Computed values

Compound & Symmetry & System & Functional & Remark & Result & observed \\
\hline
Cs$_2$MgIBr$_3$ & Immm, orthorhombic & - & DFT-PBEsol & - & longitudinal acoustic velocity (polycrystalline average) 2.477 km s⁻¹; polycrystalline shear wave velocity 1.278 km s⁻¹; elastic Debye temperature θ$_D$ 126.0 K & - \\
ordered AgInSe$_{0.5}$S$_{1.5}$ & C2, monoclinic & +1.5% biaxial strain in the (001) plane, other dimensions held & GW (G0W0 from PBE) & - & calculated lowest direct band-gap energy E$_{dir}$ 0.970 eV & - \\
Sr$_2$IrAgC & P4/mmm, tetragonal & - & MACE-MPA-0 (machine-learned potential) & without LO-TO splitting & highest-frequency Γ mode without LO–TO splitting 635 1/cm & - \\
Ir$_6$Zn$_3$ZrAl$_2$ & Immm, orthorhombic & -0.75% biaxial strain in the (100) plane & HISS & - & calculated band-gap energy 0.00 eV & - \\
BaLu$_2$O$_4$ & Cmcm, orthorhombic & - & DFT-r2SCAN & - & lowest zone-centre optic mode frequency (negative when imaginary) 47.04 1/cm & - \\
Li3CeBi2 & P-3m1 & +1.5% biaxial strain in the (10-10) plane, other dimensions held & DFT-HSE06 & - & total magnetic moment per atom 0.17 μB per atom & - \\
CaIrMnSi$_2$ & I$\bar{4}$m2, tetragonal & - & DFT-r2SCAN & without LO-TO splitting & highest-frequency Γ mode without LO–TO splitting 392 1/cm & - \\
AgGaSn$_2$ & P4/mmm, tetragonal & - & PET-MAD-S 1.6 (machine-learned potential) & - & compression modulus 52 GPa & - \\
Mo$_6$AlSn & Pm$\bar{3}$, cubic & - & DFT-r2SCAN & - & longitudinal acoustic velocity (polycrystalline average) 6.489 km s⁻¹; polycrystalline shear wave velocity 3.601 km s⁻¹; elastic Debye temperature θ$_D$ 474.9 K & - \\
BeZn$_3$Se$_4$ & Pm, monoclinic & - & DFT-r2SCAN & without LO-TO splitting & highest-frequency Γ mode without LO–TO splitting 470 1/cm & - \\
ScTaP$_2$ & R$\bar{3}$m, rhombohedral & - & r2SCAN+SOC & - & N(E) within ~0.2 eV of E$_F$ 0.351 states/eV per atom; average Fermi velocity 5.406 10⁵ m/s & - \\
Hf$_2$RhCu$_3$ & P4mm, tetragonal & at 16 GPa & r2SCAN+rVV10 & - & N(E) within ~0.2 eV of E$_F$ 0.452 states/eV per atom & - \\
Ta$_3$Ti$_2$ & I4/mmm, tetragonal & - & HISS & - & N(E) within ~0.2 eV of E$_F$ 1.427 states/eV per atom & - \\
TiNbMoPt & F-43m & - & DFT-HSE06 & - & calculated band-gap energy 0.00 eV & - \\
LaHfP$_2$ & R$\bar{3}$m, rhombohedral & - & mBEEF & - & N(E) within ~0.2 eV of E$_F$ 0.356 states/eV per atom; average Fermi velocity 6.576 10⁵ m/s & - \\
Pd$_5$PtAg$_2$ & P2/m, monoclinic & - & HISS & - & calculated band-gap energy 0.00 eV & - \\
GaAsO$_4$ & Cmmm, orthorhombic & - & DFT-PBEsol & - & elastic Debye temperature θ$_D$ 672.7 K & - \\
CoIn$_2$ & P4/mmm, tetragonal & - & SevenNet-0 (machine-learned potential) & - & lowest zone-centre optic mode frequency (negative when imaginary) 53.70 1/cm & - \\
L12 Pt$_3$In & - & +1.2% uniaxial strain along [001] & PET-OMat-S (machine-learned potential) & - & lowest zone-centre optic mode frequency (negative when imaginary) 91.27 1/cm & - \\
InGa$_2$B$_2$As$_5$ & R3m, rhombohedral & at 1.5 GPa & DFT (LDA) & - & volume 19.4 Å3/atom & - \\
K2NbF4 & I4/mmm & - & DFT-PBEsol & - & density 3.435 g/cm³; avg. NN distance r$_{NN}$ 2.258 Å; a-axis length 4.220 Å; cell parameter along the c axis 13.41 Å; ⟨d⟩ from the K site to its 9 NNs 2.897 Å & - \\
V$_3$C$_4$ & Immm, orthorhombic & on the lattice of V3B4 & DFT-PBEsol & without LO-TO splitting & highest-frequency Γ mode without LO–TO splitting 1086 1/cm & - \\
B2 ScRh & Pm-3m & - & PET-OMAD-S (machine-learned potential) & - & longitudinal acoustic velocity (polycrystalline average) 5.207 km s⁻¹; polycrystalline shear wave velocity 2.571 km s⁻¹; elastic Debye temperature θ$_D$ 340.1 K & Debye temperature = 409 K (CsCl type, calorimetric, extrapolated to 0 K) \\
Mg$_2$PdGa$_3$ & Pmm2, orthorhombic & - & PET-OMat-S (machine-learned potential) & without LO-TO splitting & highest-frequency Γ mode without LO–TO splitting 235 1/cm & - \\